Simulation summary

[r2SCAN] Sb₂SeSTe (Cc, monoclinic): average distance from the Sb site to its 4 nearest neighbors = 2.839 Å
[r2SCAN] AlSbO₄ (I4̄, tetragonal) (remark: doubtful: two programs disagree under PBEsol): average distance from the Sb site to its 4 nearest neighbors = 1.866 Å
[r2SCAN] BaHfSb2O8 (C2/m): average distance from the Sb site to its 4 nearest neighbors = 1.875 Å
[r2SCAN] InGa₂AlN₂Sb₂ (Pm, monoclinic): average distance from the Sb site to its 4 nearest neighbors = 2.868 Å
[r2SCAN] InGa₃Sb₃As (Cm, monoclinic): average distance from the Sb site to its 4 nearest neighbors = 2.687 Å